| Formula | System | Method | Remark | Thermochemical threshold Eth(0 K) [eV] |
|---|---|---|---|---|
| gas-phase electron-impact dissociative ionization e + O₂CH → CO₂⁺ + H + 2e | parent molecule: the neutral radical of the formato ligand | r²SCAN-D4//ωB97X-D3(BJ) | not checked against measurements | 13.23 |
| the gas-phase dissociative ionization e⁻ + SnF3(NH2) → SnF3⁺ + NH2 + 2 e⁻ | - | PBE0-D3(BJ)//ωB97X-D3(BJ) | not checked against measurements | 13.15 |
| the gas-phase dissociative ionization e⁻ + SbH2(SH) → SbH(SH) + H⁺ + 2 e⁻ | - | PBE0-D3(BJ)//ωB97X-D3(BJ) | not checked against measurements | 16.20 |
| gas-phase dissociative ionization e⁻ + SiCl3(Me-amd) → SiCl2(Me-amd) + Cl⁺ + 2 e⁻ | Me-amd: N,N'-dimethylacetamidinato | B2GP-PLYP-D3(BJ)//ωB97X-D3(BJ) | not checked against measurements | 17.47 |
| the gas-phase dissociative ionization e⁻ + SiHF2I → SiF2I⁺ + H + 2 e⁻ | - | CCSD(T)//ωB97X-D3(BJ) | not checked against measurements | 12.06 |
| the gas-phase dissociative ionization e⁻ + CoCp → Co⁺ + Cp + 2 e⁻ | - | r²SCAN-D4//ωB97X-D3(BJ) | not checked against measurements | 10.84 |
| Cl⁻ + Si(CF₃)⁺ (rearranged) ion-pair channel of gas-phase Si(CF₃)Cl under electron impact | - | CCSD(T)//ωB97X-D3(BJ) | not checked against measurements | 7.50 |
| gas-phase dissociative ionization e⁻ + SiF3(NEt2) → SiF3⁺ + NEt2 + 2 e⁻ | - | B2GP-PLYP-D3(BJ)//ωB97X-D3(BJ) | not checked against measurements | 13.60 |
| the gas-phase dissociative electron attachment e⁻ + GaMe(OtBu) → Ga(OtBu) + CH3⁻ | - | r²SCAN-D4//ωB97X-D3(BJ) | not checked against measurements | 1.05 |
| gas-phase dissociative electron attachment e⁻ + HfPhCl3 → HfCl3⁻ + Ph | - | PBE0-D3(BJ)//ωB97X-D3(BJ) | not checked against measurements | 2.56 |
| dissociative attachment process e + HCOCl → Cl⁻ + HCO in the gas phase | - | r²SCAN-D4//ωB97X-D3(BJ) | not checked against measurements | 0.01 |
| gas-phase dissociative ionization e⁻ + SnMe(OH)2 → SnMe(OH) + OH⁺ + 2 e⁻ | - | r²SCAN-D4//ωB97X-D3(BJ) | not checked against measurements | 15.51 |
| the gas-phase dissociative electron attachment e⁻ + AlEt2Cl → AlEt2⁻ + Cl | - | PBE0-D3(BJ)//ωB97X-D3(BJ) | not checked against measurements | 4.27 |
| the gas-phase dissociative ionization e⁻ + SeCl3 → SeCl2⁺ + Cl + 2 e⁻ | - | PBE0-D3(BJ)//ωB97X-D3(BJ) | not checked against measurements | 10.42 |
| dissociative attachment process e + IrF₂ → F⁻ + IrF in the gas phase | - | PBE0-D3(BJ)//ωB97X-D3(BJ) | not checked against measurements | 1.65 |
| the gas-phase ion-pair formation e⁻ + TiF3(OH) → TiF3⁺ + OH⁻ + e⁻ | - | r²SCAN-D4//ωB97X-D3(BJ) | not checked against measurements | 12.20 |
| gas-phase dissociative electron attachment e⁻ + AlMe2(OtBu) → AlMe2 + OtBu⁻ | - | r²SCAN-D4//ωB97X-D3(BJ) | not checked against measurements | 3.10 |
| gas-phase dissociative ionization e⁻ + SnMe3(SiCl3) → SnMe3⁺ + SiCl3 + 2 e⁻ | - | ωB97M-V//ωB97X-D3(BJ) | not checked against measurements | 9.35 |
| the gas-phase dissociative electron attachment e⁻ + InCl3(py) → InCl2(py) + Cl⁻ | py: pyridine | PBE0-D3(BJ)//ωB97X-D3(BJ) | not checked against measurements | 0.44 |
| dissociative attachment process e + MoO₂HCl → Cl⁻ + MoO₂H in the gas phase | - | CCSD(T)//ωB97X-D3(BJ) | not checked against measurements; some of this molecule's thresholds have a large triples correction | 0.99 |
| gas-phase DEA channel WO(NH₂) + e⁻ → WO + NH₂⁻ | - | ωB97M-V//ωB97X-D3(BJ) | not checked against measurements; a ground state's spin is unsure | 3.17 |
| gas-phase dissociative ionization e⁻ + TeMe(CF3) → Te(CF3)⁺ + CH3 + 2 e⁻ | - | r²SCAN-D4//ωB97X-D3(BJ) | not checked against measurements | 11.31 |
| gas-phase dissociative electron attachment e⁻ + NEtMe2 → (CH3)2NCHCH3 + H⁻ | parent molecule: ethyldimethylamine | ωB97M-V//ωB97X-D3(BJ) | not checked against measurements | 3.08 |
| gas-phase electron-impact dissociative ionization e + ZrF₂Cl₂ → ZrFCl₂⁺ + F + 2e | - | B2GP-PLYP-D3(BJ)//ωB97X-D3(BJ) | not checked against measurements | 14.45 |
| gas-phase ion-pair formation e⁻ + dmap → CH2NMe2⁻ + MeCHO⁺ + e⁻ | parent molecule: 1-dimethylamino-2-propoxyl radical | CCSD(T)//ωB97X-D3(BJ) | not checked against measurements | 10.37 |
| Cl⁻ formation from gaseous SiCl(NH₃) by electron-induced ion-pair dissociation, leaving Si(NH₃)⁺ | - | CCSD(T)//ωB97X-D3(BJ) | not checked against measurements | 7.14 |
| the gas-phase ion-pair formation e⁻ + CF3CH2OCF2CHF2 → CF3CH2OCF2⁺ + CHF2⁻ + e⁻ | parent molecule: 1,1,2,2-tetrafluoroethyl 2,2,2-trifluoroethyl ether | r²SCAN-D4//ωB97X-D3(BJ) | not checked against measurements | 10.84 |
| gas-phase dissociative ionization e⁻ + ZnH(vinyl) → Zn(vinyl) + H⁺ + 2 e⁻ | - | r²SCAN-D4//ωB97X-D3(BJ) | not checked against measurements | 16.93 |
| gas-phase electron-impact dissociative ionization e + GeCl₃(OH) → GeCl₂(OH)⁺ + Cl + 2e | - | B2GP-PLYP-D3(BJ)//ωB97X-D3(BJ) | not checked against measurements | 12.06 |
| the gas-phase dissociative ionization e⁻ + GeH3F → GeH3 + F⁺ + 2 e⁻ | - | B2GP-PLYP-D3(BJ)//ωB97X-D3(BJ) | not checked against measurements | 22.73 |
| the gas-phase dissociative electron attachment e⁻ + HfCl4(CO) → HfCl4⁻ + CO | - | B2GP-PLYP-D3(BJ)//ωB97X-D3(BJ) | not checked against measurements | -0.78 |
| the gas-phase dissociative electron attachment e⁻ + In(dmp) → In + dmp⁻ | dmp: 3-dimethylaminopropyl | r²SCAN-D4//ωB97X-D3(BJ) | not checked against measurements | 2.43 |